{"compound": "CrHfCN", "space_group": "Cm", "system": "Fe on the Cr site, 1 in 8", "method": "GGA-PBEsol", "remark": "doubtful: the moment doesn't fit the electron count, so bands are partly filled on this k-mesh", "total spin moment per cell [Bohr magnetons]": 2.9, "maximum site-projected spin moment [Bohr magnetons]": 1.887}
{"compound": "Bi2Se3O10", "space_group": "C2/c", "system": "Au substituting for Se (4-fold site), 1 in 6", "method": "r2SCAN+rVV10", "total spin moment per cell [Bohr magnetons]": 3, "maximum site-projected spin moment [Bohr magnetons]": 0.447}
{"compound": "IrCoPbO6", "space_group": "P312", "system": "neutral vacancy on the O sublattice, 27-atom cell", "method": "HISS", "remark": "doubtful: the cells may be in different spin or electronic states, so their differences needn't come from the stated change", "total spin moment per cell [Bohr magnetons]": 6.005}
{"compound": "MgV2Cl6", "space_group": "C2/m", "system": "neutral V vacancy, 27-atom cell", "method": "r2SCAN+D3(BJ)", "remark": "not the ground state", "total spin moment per cell [Bohr magnetons]": 13, "maximum site-projected spin moment [Bohr magnetons]": 2.525}
{"compound": "scheelite LuVO4", "system": "Ge on the vanadium site, 1 in 4", "method": "r2SCAN+D3(BJ)", "total spin moment per cell [Bohr magnetons]": 1, "maximum site-projected spin moment [Bohr magnetons]": 0.126}
{"compound": "Fr2KRuF6", "space_group": "Fm-3m", "system": "neutral K-on-Fr antisite, 30-atom cell", "method": "HSE", "total spin moment per cell [Bohr magnetons]": 3, "maximum site-projected spin moment [Bohr magnetons]": 0.742}
{"compound": "L21 CeCu2In", "system": "neutral Cu-on-Ce antisite, 32-atom cell", "method": "BEEF-vdW", "remark": "doubtful", "total spin moment per cell [Bohr magnetons]": 4.853}
{"compound": "Zn4SSeTe2", "space_group": "R3m", "system": "Sb substituting for Zn (next to 3 S and 1 Te), 1 in 16", "method": "r2SCAN+D3(BJ)", "total spin moment per cell [Bohr magnetons]": 1, "maximum site-projected spin moment [Bohr magnetons]": 0.328}